Formula; System; Method; Remark; Result
interstitial H in a stack of monoclinic HfO2(010) between TiN(001) electrodes with 3.7 more O per nm²; 5.6 Å from the electrode's outer plane at interface 1, in the monoclinic HfO2, 9.4×10¹³ per cm²; r2SCAN; one site in one model; "Bader electrons gained by the electrode from the defect 0.59; net atomic charge of H from Bader analysis 0.62 e; closest-neighbor bond length of the H atom, to O 1.040 Å"
F_i in an a-SiO2 stack between TaN(001) electrodes with 4.0 O/nm² in excess; distance to the outermost electrode plane 1.7 Å, interface 1, sheet density 8.0×10¹³ cm⁻²; HSE06; one site in one model; "Bader electrons gained by the electrode from the defect -0.53; net atomic charge of F from Bader analysis -0.73 e"